Computed values

crystal  symmetry  system  method  remark  result
supported Al_6 cluster on bare RuAl(110)  -  most stable structure located, not reacted with the substrate  RPBE  the same calculation in r2SCAN+rVV10 missed its lab check; a larger cell may hold a lower, longer shape  E_b = [n E_adatom/slab − E_cluster/slab − (n − 1) E_slab]/n 0.02 eV; E_detach (one atom to an isolated adatom) 0.13 eV; energy per atom relative to the bulk metal -0.63 eV; binding energy per atom relative to free atoms (positive = bound) 3.79 eV; E_4 + E_2 − E_N (adsorbed clusters, N the total number of atoms) 0.17 eV; E_3 + E_3 − E_N (adsorbed clusters, N the total number of atoms) -0.03 eV
a shorted capacitor of polar (Pca21) Hf0.5Zr0.5O2 (001) between Mo(110) electrodes  -  8 cation planes thick, ordered alloy, bcc Mo strained to fit the film, abrupt single-domain model, polarization counted from cubic fluorite, with Ti in place of the metal of the electrode's first plane at its top interface, polarized away from the top interface  r2SCAN+rVV10  not checked against measurements  shift in the top-interface electron SBH from the unmodified interface's -0.51 eV
bixbyite-phase Y2O3(111) after hydroxylation, with 3.1 OH/nm² in bridging positions  -  Cl atom (in Cl3Ti; bonded to Ti) of the adsorbed product of the step O-H* + TiCl4 → O-TiCl3* + HCl, surface coverage 0.52 nm⁻²  HSE06 ΔSCF on r2SCAN+rVV10 geometries  its lab check passed, but had no case like this; the product may have lower forms  Cl 2p3/2 binding energy (referenced to the vacuum level of the adsorbate-free surface, calibrated to one measured line) 201.97 eV
Ga2O3 (amorphous)  -  Ga atom (bonded to 4 O; 3.58 Å from the defect) at an O vacancy (charge +2; the missing O was bonded to 3 Ga; nearest metals Ga at 1.6 Å, Ga at 2.0 Å, Ga at 2.1 Å, Ga at 3.6 Å and Ga at 3.6 Å)  r2SCAN  such values missed their lab check; a learned potential made the glass; includes a lasting rearrangement of the glass  ⁷¹Ga quadrupolar coupling constant C_Q 10.3 MHz; quadrupolar asymmetry parameter η_Q 0.35
(101) face of α-cristobalite (SiO2) bearing 4.9 single silanols (≡Si–OH) per square nanometre  -  reaction Ge-O-H* + ZrCl4 → Ge-O-ZrCl3* + HCl (next cycle's ligand exchange; following O-H* + GeCl4 → O-GeCl3* + HCl and then O-GeCl3* + H2O → O-GeCl2(OH)* + HCl and then O-GeCl2(OH)* + H2O → O-GeCl(OH)2* + HCl and then O-GeCl(OH)2* + H2O → O-Ge(OH)3* + HCl; the grafted Ge is bonded to one O of the surface), in-plane supercell area of 1.63 nm²  RPBE//r2SCAN+rVV10  not checked against measurements  binding energy of the reactant to the surface (negative if bound) -0.05 eV; E_rxn (non-interacting reactants to non-interacting products) 0.25 eV; reaction energy ΔE at the best site sampled, with reactants and products at infinite separation 0.39 eV; ΔE_rxn from separated reactants to products still adsorbed on the surface 0.42 eV; ΔE_des (gaseous product) -0.17 eV
gaseous SiCl3(StBu)  -  name: (tert-butanethiolato)trichlorosilane  binary-encounter-Bethe (BEB) theory on G0W0 levels//ωB97X-D3(BJ)  not checked against measurements  E(σ_max) for electron-impact ionization 69 eV
aqueous Si(SiH3)3-SiH3 + H2O reaction assisted by H3PO4 (Si–Si cleavage in a cluster model of silicon)  -  associative attack at 1 molar etchant, with 3 more water molecules included explicitly  PBE0-D3(BJ)/SMD//B3LYP-D4  this method missed its lab check; in ωB97M-V/SMD it lies below a neighboring minimum, so is no barrier from that side  Gibbs free energy of the first transition state (Si-O bond formation and 2 H transfers) relative to the separated reactants at 25 °C 141.9 kJ/mol; Gibbs free energy change at 25 °C from the separated reactants to the third transition state (2 H transfers) 153.6 kJ/mol
a-InGaZnO4 (6.9 OH/nm²)  -  In atom (in C5H8InO3; bonded to 3 O, and to 3 O of the surface) of the adsorbed product of the step O-In(acac)2* + H2O → O-In(OH)(acac)* + Hacac (earlier: In(acac)3 binds at O-H and loses acac as Hacac), surface coverage 0.86 nm⁻²  HSE06 ΔSCF on r2SCAN+rVV10 geometries  not checked against measurements; one small patch, and a learned potential made the glass; the surface is metastable, as it has a lower form; the product may have lower forms  core-level In 3d5/2 binding-energy shift (relative to In bonded to 6 O in gaseous In(acac)3) -0.59 eV
w-aluminum nitride  -  Au-for-Al substitution (AuAl), charge -1, spin 1/2, about C3v symmetry, nucleus: Al with 4 N at 1.86 to 1.91 Å, 3.11 Å from the atom with the most spin, mean of 3 alike  HSE06  -  ²⁷Al C_Q 4.06 MHz; electric field gradient asymmetry parameter 0.64; net spin within the atom's Voronoi cell 0.001 electrons; s-projected spin magnetization within the atom's PAW sphere -0.001 electrons; l = 1 component of the spin population in the atom's PAW sphere -0.002 electrons; N_d↑ − N_d↓ in the atom's PAW sphere 0.002 electrons
C_O-H complex near the a-HfO2/a-InGaZn4O7 interface  -  within non-crystalline HfO2, 0.2 Å from interface no. 1  HISS  one site in one model; one charge is only metastable; the glass itself may hold the carrier; the passivant doesn't stay bonded at the defect; includes a wider rearrangement of the stack; its depth differs with its charge; the same calculation in HSE06 missed its lab check  (+1/-1) charge transition level above the a-InGaZn4O7 VBM 3.61 eV
the (100) surface of rock salt (Fm-3m) ZnO  -  with water at a chemical potential of -1.0 eV from a free molecule's energy at 0 K, lowest termination found  r2SCAN+rVV10  not checked against measurements  surface energy 1.08 J m⁻²; water surface coverage 0 H2O per nm²
HZO  Pc  Sc–vacancy complex (ScHf–VO), polar orthorhombic phase, Hf and Zr in alternate (001) planes, charge +2, spin 1/2, on the O site with 2 Hf and 1 Zr at a mean 2.11 Å, about C1 symmetry, nucleus: Sc with 6 O at 2.05 to 2.24 Å, part of the defect, 2.24 Å from the atom with the most spin  DD-PBE0 on HSE06 geometries  transition-metal guests' couplings missed their lab check  a_iso(⁴⁵Sc) -8.71 MHz; axial anisotropic part b of the scandium-45 hyperfine tensor (A∥ = a + 2b) 1.00 MHz